First-principles data

compound, expt., functional, E_form [eV atom⁻¹]
3R-NbS2, NbS2 (phase not stated): formation enthalpy -1.23 eV/atom (298.15 K), r2SCAN+rVV10, -1.23